{"compound": "ZnP2", "space_group": "Pna21", "system": "(010) surface, 5.1 Å film", "method": "r²SCAN+D3(BJ)", "surface energy σ [J/m²]": 1.22}
{"compound": "MoPd5", "space_group": "P-62m", "system": "(10-10) slab, 4.1 Å film", "method": "N12", "remark": "doubtful: it includes the strain energy of another functional's geometry", "surface energy σ [J/m²]": 1.98}